First-principles data

- titanium chromium carbide Ti4CrC4 (#87): PBEsol shear sound speed (polycrystalline) 5.557 km s⁻¹, Debye temperature from elastic wave velocities 832.6 K
- NaCuHgSnSSe3 (#1): PET-MAD-S 1.6 (machine-learned potential) shear sound speed (polycrystalline) 1.605 km s⁻¹, Debye temperature from elastic wave velocities 180.6 K
- magnesium cadmium zinc selenide MgCd3Zn2Se6 (#1): PBEsol shear sound speed (polycrystalline) 1.899 km s⁻¹, Debye temperature from elastic wave velocities 215.2 K, reciprocal of the direction-averaged inverse hole effective mass 0.222 m_e
- Cu-Pd-Sn compound CuPd2Sn (#123): PBEsol shear sound speed (polycrystalline) 2.276 km s⁻¹, Debye temperature from elastic wave velocities 308.4 K
- ordered In0.25Ga0.75S (#6): PET-OMAD-S (machine-learned potential) shear sound speed (polycrystalline) 2.121 km s⁻¹, Debye temperature from elastic wave velocities 251.9 K
- ZnScGaSeS2Te (#1): MACE-MPA-0+D3(BJ) (machine-learned potential) shear sound speed (polycrystalline) 1.759 km s⁻¹, Debye temperature from elastic wave velocities 200.3 K
- Cs3K3Br2ClI3 (#8): PET-OMAD-S (machine-learned potential) shear sound speed (polycrystalline) 1.263 km s⁻¹, Debye temperature from elastic wave velocities 119.4 K
- CdZn3TeS3 (#38): PBEsol shear sound speed (polycrystalline) 2.228 km s⁻¹, Debye temperature from elastic wave velocities 262.9 K
- indium aluminum bismuth antimonide In4AlBi3Sb2 (#5): SevenNet-0 (machine-learned potential) shear sound speed (polycrystalline) 1.303 km s⁻¹, Debye temperature from elastic wave velocities 130.5 K
- Li6H5F (C2/m): LDA shear sound speed (polycrystalline) 6.328 km s⁻¹, Debye temperature from elastic wave velocities 1044 K
- SiC (Pnnm): r²SCAN shear sound speed (polycrystalline) 7.542 km s⁻¹, Debye temperature from elastic wave velocities 1117 K; vs observed: SiC (3C, F-43m): Debye temperature = 1200 K; SiC (phase not stated): transverse speed of sound = 7750 m/s, or 7.75 km/s (ceramic, ultrasonic pulse-echo)
- mercury lead selenide Hg3PbSe4 (#215): PET-OMAD-S (machine-learned potential) shear sound speed (polycrystalline) 0.836 km s⁻¹, Debye temperature from elastic wave velocities 90.09 K